compound & space group & theory & remark & result \\
\hline
orthorhombic SrN$_{6}$(001) covered by orthorhombic PbZrO$_{3}$(001) & - & r2SCAN+rVV10 with HSE06 band edges & - & valence offset (film less substrate) 0.782 eV; conduction offset (film less substrate) -0.598 eV \\
CaCu$_{2}$O$_{4}$ & No. 88 & r2SCAN+U & - & bulk modulus 131 GPa \\
V$_{3}$P & No. 82 & DFT-r2SCAN & - & bulk modulus 216 GPa \\
P63/mmc Ti(10-10) on P63/mmc BN(0001), fit 2 & - & r2SCAN+rVV10 with HSE06 band edges & this method failed a lab check: a barrier's change between two metals on one substrate & electron barrier 1.98 eV; hole barrier 3.54 eV \\
(110) PbHg$_{4}$Zn$_{4}$Sn$_{3}$O$_{16}$ surface & No. 3 & DFT-r2SCAN & - & surface energy 0.8 J/m² \\
R-3c Al2O3(01-12) on Ima2 Ca2Al2O5(010) & - & r2SCAN+rVV10 with HSE06 band edges & - & valence offset (film less substrate) -0.894 eV; conduction offset (film less substrate) 2.01 eV \\
Ru(0001) on N-ended TaN(0001) (tungsten carbide structure) & - & r2SCAN+rVV10 & - & work of separation 3.74 J/m²; work of adhesion (at most twice the metal's surface energy) 3.74 J/m²; contact angle 81.1 degrees; spacing 1.70 Å \\
rhombohedral LaCuO$_{2}$(01-12) covered by hexagonal AlN(10-10) & - & r2SCAN+rVV10 with HSE06 band edges & - & valence offset (film less substrate) -0.360 eV; conduction offset (film less substrate) 1.47 eV \\
TaV$_{2}$WB$_{2}$ & No. 38 & DFT-r2SCAN & - & bulk modulus 276 GPa \\
cubic CuI(110) covered by cubic NaBr(100), fit 2 & - & r2SCAN+rVV10 with HSE06 band edges & - & valence offset (film less substrate) -2.08 eV; conduction offset (film less substrate) 0.703 eV \\
orthorhombic YF$_{3}$(010) covered by tetragonal CuAlSe$_{2}$(110) & - & r2SCAN+rVV10 with HSE06 band edges & - & valence offset (film less substrate) 5.63 eV; conduction offset (film less substrate) -2.37 eV \\
NbS$_{2}$/monolayer MoSi$_{2}$N$_{4}$ junction & - & r2SCAN+rVV10 & - & unrelaxed work of separation 0.329 J/m²; spacing 3.28 Å; work function of the contact 6.28 eV; change of vacuum level on adding the sheet -0.828 eV \\